Compound & Case & Theory & Remark & Electron affinity χ [eV] \\
\hline
SnO & 2D slab & GGA-PBE & - & 2.2 \\
CaSn$_3$O$_4$ & 2D slab, +1% biaxial strain in its plane & GGA-PBE & doubtful & 3.2 \\